monoclinic HfO2 in P21/c, W on Hf's site next to a vacancy of O, on the O site with 4 Hf neighbours at a mean 2.20 Å, net spin 1 μB at charge +1 and 2 μB at charge 0 by DD-r2SCAN (remark: such barriers missed their lab check, and real ones can be far lower) → electron capture barrier Eb (classical, CCD, initial charge state q = +1) 0.79 eV, Marcus barrier for conduction-band electron capture by the +1 charge state 0.74 eV
INT3 of Si-O bond hydrolysis in the Si(OSiH3)F2-OSiH3 cluster model of SiO2 in water, 4 further explicit waters, in pure water, associative path; at this point: adduct by ωB97M-V/SMD//B3LYP-D4 → Wiberg index of the scissile Si–O bond to the leaving group 0.38, IAO charge on the central Si atom 1.97 e, charge of the departing O atom in the intrinsic atomic orbital basis -0.85 e
bare monoclinic ZrO2(001), surface O atom (bonded to 3 Zr; 2.6 Å below the adsorbate-free surface's top heavy atom) beside reacted MoO2Cl2 (split into ClMoO2 (on O and Zr) and Cl (on Zr)), coverage 0.93 per nm² by r2SCAN+rVV10 (remark: the surface is metastable, as it has a lower form; other products may be lower) → shortest O–Zr bond length 2.06 Å, d_max(O–Zr) 2.30 Å
Ru in P63/mmc, cleavage through a sheet of Pb on Ru sites in the (0001) plane, 3.95 Pb per nm² or 1 per 4 primitive cells of the plane, neutral cell, cut between atomic planes 2.13 Å apart by r2SCAN+rVV10 on r2SCAN geometries (remark: the same calculation in r2SCAN missed its lab check; r2SCAN probably overstates the clean faces' magnetism) → change in relaxed work of separation per Pb atom (bulk-to-surface segregation energy, negative if embrittling) -3.57 eV, relative shift of the relaxed separation work from the pure-crystal value -34.6 %
BN in F-43m, nitrogen-on-boron antisite defect, charge -1, spin 1/2, about Cs symmetry, nucleus: N with 1 N at 1.43 Å and 3 B at 1.54 to 1.61 Å, 2.87 Å from the atom with the most spin, mean of 2 alike by HSE06 → ¹⁴N isotropic hyperfine coupling constant 4.63 MHz, axial part b of the ¹⁴N hyperfine interaction (A∥ = a_iso + 2b) 2.98 MHz, ¹⁴N nuclear quadrupole coupling constant 3.76 MHz, nuclear quadrupole coupling asymmetry η 0.11, local spin population from Voronoi analysis 0.040 electrons, net s-electron spin within the atom's projector augmented-wave sphere 0.002 electrons
4H-CSi in P63mc, oxygen–silicon complex (O_i–Si_C), on the quasi-cubic site of C, net spin 1 μB at charge +1 and 0 μB at charge 0 by HISS (remark: one charge is never the lowest (negative U); such values missed their lab check) → vertical photoluminescence energy for electron capture at charge +1 1.37 eV, vertical photoionization energy for electron emission from charge state 0 3.10 eV, vertical emission energy for recombination of a valence band hole with the defect in charge state 0 0.58 eV, Franck-Condon photoionization energy for hole release from charge +1 2.31 eV
dissociation of adsorbed HI into H and I on the mixed Ni/Si-terminated (111) surface of NiSi at a precoverage of 6.0 I per nm², 1.16 nm² cell by r2SCAN+rVV10//rev-vdW-DF2 (remark: not checked against measurements; an adsorbed state may be short-lived; the surface itself rearranges; the layer rearranges into a higher form than its reference, and a lower one may exist) → ΔrE for separately adsorbed species -0.45 eV
La/P-codoped HfO2 in the antipolar Pbca phase, 6.25 cation% La and 6.25 cation% P, stress-free, one quasi-random Hf28La2P2O64 cell by HSE06 on r2SCAN+rVV10 geometries (remark: not checked against measurements; the polar phase is strongly distorted) → energy relative to the polar o-phase (Pca2_1) 17.5 meV per formula unit
α-cristobalite SiO2(101) surface with 4.9 single silanol groups per nm², band of the bend of OH bonded to Si (the lower in wavenumber of 2 such; one mode per cell) at the reacting site before the step O-Ru(EtCp)* + N2H4 → O-Ru(NHNH2)* + EtCpH (earlier: Ru(EtCp)(dmpd) binds at O-H and loses dmpd as Hdmpd; dmpd = 2,4-dimethylpentadienyl), 1.6 nm² cell by PBEsol (remark: such values missed their lab check in r2SCAN+rVV10; another conformer than in r2SCAN+rVV10) → harmonic vibrational frequency 1001 1/cm
gas-phase protolysis Rh(EtCp)(chd) + HBr → Rh(chd)Br + EtCpH, EtCpH: 1-ethylcyclopentadiene, chd: 1,3-cyclohexadiene by r2SCAN-D4//ωB97X-D3(BJ) (remark: the same calculation in ωB97M-V missed its lab check on transition metals' reaction enthalpies) → ΔH_rxn at 298 K 64.6 kJ/mol
gaseous AlCl(NHMe), name: chloro(methylamido)aluminium by binary-encounter-Bethe (BEB) theory on G0W0 levels//ωB97X-D3(BJ) (remark: not checked against measurements) → electron energy E_max at peak ionization cross section 66 eV
Ge-I, manganese interstitial, at the measured lattice, charge +1, spin 2, about C3v symmetry, nucleus: Mn with 10 Ge at 2.46 to 2.89 Å, part of the defect and with the most spin by PBEsol on HSE06 geometries → local spin population from Voronoi analysis 3.540 electrons
clean Si(111)-(2×2) adatom reconstruction, reaction Si3H8(g) → Si3H7* + H* (dissociative adsorption; Si3H7 goes to the Si rest atom and H to the Si adatom) at an adatom and the nearest rest atom (bare Si and bare Si), 1.54 nm² cell by rev-vdW-DF2//r2SCAN+rVV10 (remark: not checked against measurements) → adsorption energy before reaction (negative if bound) -0.51 eV, reaction energy relative to the separated reactants -2.05 eV
Ruddlesden-Popper Sr4Ti3O10 with 1 La for Sr and 1 Sc for Ti in 2 formula units, lowest arrangement found, stress-free, space group P1, the ideal Ruddlesden-Popper cell's axes a ≤ b by PBEsol (remark: not checked against measurements; the Ruddlesden-Popper cell can't hold tilts that may lower it) → unit-cell edge length a 3.905 Å, b-axis lattice constant 3.913 Å, c-axis length 28.180 Å, formula-unit volume 215.28 Å3, average cation–anion–cation bond angle between linked octahedra 168.0 deg, largest deviation of α, β or γ from 90° 0.3 deg
rocksalt MgO, palladium at the magnesium position, charge +2, no free-carrier scattering, 1e20 defects/cm³ by r2SCAN + T-matrix and Boltzmann transport (remark: this method missed its lab check on dopants that give free carriers) → mean phonon-defect scattering rate τ⁻¹ at 2 THz from the mass perturbation VM alone 1.6 ns⁻¹, mean phonon-defect scattering rate τ⁻¹ at 3 THz from the mass perturbation VM alone 17 ns⁻¹, mean phonon-defect scattering rate τ⁻¹ at 4 THz from the mass perturbation VM alone 220 ns⁻¹, mean phonon-defect scattering rate τ⁻¹ at 6 THz from the mass perturbation VM alone 82 ns⁻¹, mean phonon-defect scattering rate τ⁻¹ at 8 THz from the mass perturbation VM alone 30 ns⁻¹, mean phonon-defect scattering rate τ⁻¹ at 12 THz from the mass perturbation VM alone 21 ns⁻¹
the reactant complex of the gas-phase protolysis Ta(OH)3Br2 + H2O → Ta(OH)4Br + HBr, singlet by ωB97X-D3(BJ) → d(Ta–Br) for the bond broken by the reaction 2.58 Å, Mayer bond order of the reaction's scissile Ta–Br bond 0.88, d(H–O) for the bond broken by the reaction 0.97 Å, Mayer bond order of the reaction's scissile H–O bond 0.94, Ta–O separation for the bond created by the reaction 2.31 Å, tantalum-oxygen bond order from Mayer analysis for the bond that the reaction forms 0.38
amorphous indium-zinc oxide (1:2 In:Zn), Zn atom (neighbours O at 1.92, 1.97, 2.20 and 2.48 Å; H at 1.66 Å; nearest metal Zn at 2.75 Å; 1.66 Å from the defect) at an O vacancy holding one H (charge +1; as H on metal; the missing O was bonded to 5 Zn; nearest metals Zn at 1.9 Å, Zn at 2.0 Å, Zn at 2.1 Å, Zn at 2.4 Å and Zn at 2.5 Å) by r2SCAN (remark: such values missed their lab check; a learned potential made the glass) → zinc-67 quadrupolar coupling C_Q 29.0 MHz, asymmetry parameter of the nuclear quadrupole interaction 0.41
amorphous gallium-zinc oxide (2:1 Ga:Zn), O atom (bonded to 2 Ga; 2.19 Å from the defect) at an O vacancy holding one H (charge +1; as H on metal; the missing O was bonded to 2 Ga and 1 Zn; nearest metals Ga at 1.8 Å, Zn at 2.1 Å, Ga at 2.7 Å, Ga at 3.6 Å and Ga at 3.6 Å) by r2SCAN (remark: such values missed their lab check; a learned potential made the glass) → ¹⁷O NMR quadrupolar coupling parameter C_Q 4.71 MHz, asymmetry parameter of the nuclear quadrupole interaction 0.67
reaction Al(CH3CH(CH2)CH3)2* + ZrCp2Cl2* → Al(CH3CH(CH2)CH3)2Cl* + ZrCp2Cl* on Al-terminated D023-ZrAl3(110) by optB88-vdW//rev-vdW-DF2 (remark: the same calculation in rev-vdW-DF2 missed its lab check) → ΔE‡ from the separately adsorbed reactants 0.54 eV
Si-N scission by HF with HCl (aqueous, SiCN modeled as the cluster Si(CH3)(NH2)2-NHSiH3), 3 further explicit waters, etchant at 1 mol/L, its parts already together, associative path by r2SCAN-D4/SMD//B3LYP-D4 (remark: this method missed its lab check) → Gibbs free energy of the reactant complex relative to the separated reactants at 25 °C -38.2 kJ/mol, Gibbs free energy of the first transition state (Si-F bond formation) relative to the separated reactants at 25 °C -21.3 kJ/mol, relative free energy ΔG of the adduct IM1 at 25 °C (separated reactants taken as zero) -99.4 kJ/mol, Gibbs free energy of the second intermediate (adduct) relative to the separated reactants at 25 °C -53.2 kJ/mol, Gibbs free energy of the third intermediate (adduct) relative to the separated reactants at 25 °C -80.5 kJ/mol, G(product complex) − G(separated reactants) at 25 °C -141.8 kJ/mol
GaInO4Zn in R3m, arsenic at the oxygen position, ordered model, (1 Ga + 3 Zn)-coordinated O site, neutral, 1 unpaired electron, 1e20 defects/cm³, averaged over directions by PBEsol (partly with r2SCAN force constants) + T-matrix and Boltzmann transport (remark: the same calculation in r2SCAN missed its lab check; leaves out scattering by the defect's spin or reorientation; the real, disordered material conducts heat much less well) → lattice thermal conductivity at 300 K with a boundary scattering length of 20 nm 4.19 W/m·K, lattice thermal conductivity at 300 K with a boundary scattering length of 100 nm 6.16 W/m·K, lattice thermal conductivity at 300 K with a boundary scattering length of 1000 nm 8.97 W/m·K
Mg+Mo co-substituted ZrO2 with the tetragonal P42/nmc structure (cation-site fractions: 6.25% Mg, 6.25% Mo), stress-free, one quasi-random Zr28Mg2Mo2O64 cell by HSE06 (remark: the same calculation in r2SCAN+rVV10 missed its lab check; the tetragonal cell is distorted, and is tetragonal only on average; the cell is held, and may deform if free) → mean static k value at fixed strain 38.8, smallest principal component of the clamped static dielectric tensor 22.0, middle principal static relative permittivity at fixed strain 39.8, highest principal component of the static clamped-strain permittivity 54.7
intermediate of the gas-phase silylation Mo(N(CH3)2)4 + SiH2Cl2 → Mo(N(CH3)2)3(SiHCl2) + HN(CH3)2, singlet, whose only reacting bonds are the old Mo-N and the new H-N by PW6B95-D3(BJ)//ωB97X-D3(BJ) (remark: not checked against measurements) → enthalpy change from the free reactants at 298 K 59.3 kJ/mol
reaction MoH2Cp2* → MoH2(cyclo[CCHCHCHCH])(Cp)* + H* on Mo(110) precovered with 11.4 O per nm², 1.75 nm² cell by RPBE//rev-vdW-DF2 (remark: an adsorbate's ring lies on the surface, and has nearly left its metal; the layer has a lower arrangement that the search missed; the barrier may be far too high, as the path may not begin at the reactant's lowest pose; the reactant is unbound in this method, so this means little) → barrier height from the adsorbed reactant to the transition state 0.82 eV
pristine (0001) facet of β-phase Si3N4, surface N atom (bonded to H and 2 Si; 0.3 Å below the adsorbate-free surface's top heavy atom; one of 2 alike) beside reacted SiH3(NiPr2) (split into C6H14NSi (on N and Si), H (on Si) and 2 × H (on N)), coverage 0.67 per nm² by HSE06 ΔSCF on r2SCAN+rVV10 geometries (remark: its lab check passed, but had no case like this; the surface is metastable, as it has a lower form; other products may be lower) → N 1s core ionization energy (relative to the vacuum level of the surface with no adsorbate, calibrated using one experimental peak) 403.16 eV, N 1s binding energy shift relative to the substrate peak 0.50 eV
reaction of WOCl4(g) with 2 H2O(g) to give W(s), 3/2 O2(g) and 4 HCl(g) by ωB97M(2) with measured sublimation enthalpies (remark: the same calculation in ωB97M-V missed its lab check) → ΔHr at 298 K 8.37 eV
interstitial N at the coincidence interface of IrAl(110) with O-terminated α-quartz SiO2(0001), most stable site, one solute atom per 1.27 nm², matched at 10:6 surface cells, rotated by 0°, SiO2 strained by 1.4% and -0.6% by r2SCAN (remark: an idealized interface, with no sites tried inside the SiO2; the partner has distorted; the host has moments that may be an artifact) → nearest Al neighbour distance from the N solute 1.89 Å, nearest Ir neighbour distance from the N solute 2.03 Å, Bader charge of the nitrogen solute -1.61 e, atomic volume of the N solute (Voronoi) 13.3 Å3
ZrSSe (Se-Zr-S from the bottom) on ZrS2 bilayer with both layers on AbC sites, sites lettered from the bottom, anions in capitals, strained to a common lattice by LDA (remark: not checked against measurements) → interlayer separation measured between the facing planes of atoms 2.781 Å, Δφ (electrostatic potential in vacuum, above minus below) 41.7 mV, interlayer shear phonon frequency with the layers treated as rigid 23.1 1/cm, wavenumber of the rigid-layer breathing mode 44.2 1/cm
HfO4Zr in Pc, oxygen–silicon complex (O_i–Si_Hf), polar orthorhombic phase, Hf and Zr in alternate (001) planes, charge -1, spin 1/2, about C1 symmetry, nucleus: Zr with 8 O at 2.10 to 2.39 Å, 2.14 Å from the atom with the most spin by DD-PBE0 on HSE06 geometries (remark: this charge is never the stable one; the isotropic part is numerically unsure by about 3 MHz; the isotropic part lacks core polarization) → isotropic hyperfine parameter a for zirconium-91 11.3 MHz
SiH4(ads) → SiH3(ads) + H(ads) on iPr-amd-precovered (1.3 nm⁻²) Co/Si-terminated CoSi(100), 1.56 nm² cell, iPr-amd: N,N'-diisopropylacetamidinate by harmonic transition-state theory on RPBE//rev-vdW-DF2 (remark: it may split as it lands; the saddle has no imaginary mode on a rigid slab; the saddle is mainly another motion than the bond's breaking) → 200 °C forward rate constant, log10(k/s⁻¹) 12.4, 300 °C forward rate constant, log10(k/s⁻¹) 12.4, 400 °C forward rate constant, log10(k/s⁻¹) 12.4
rhombohedral BaO3Ti, lithium at the barium position by DD-RSH-CAM → Li–O nearest-neighbour bond length for charge +3 1.95 Å, magnitude of the Li displacement from its lattice site for defect charge +3 0.64 Å, Li–O nearest-neighbour bond length for charge +1 1.99 Å, magnitude of the Li displacement from its lattice site for defect charge +1 0.91 Å, Li–O nearest-neighbour bond length for charge -1 2.01 Å, magnitude of the Li displacement from its lattice site for defect charge -1 0.96 Å
(0001)-cut slab of B4 (wurtzite, P63mc) AlN with 7 cationic layers and vacuum on both sides, 2×2 cell, with 3 × (OH⁻ added on the positive face and H⁺ added on the negative face), doped with 1 Lu for Al per 33 Å² cell, dopants in the outermost cation layer at the polarization's negative face by PBEsol on r2SCAN+rVV10 geometries (remark: not checked against measurements) → solution energy (taking up rock-salt LuN and giving off wurtzite AlN) 2.105 eV per Lu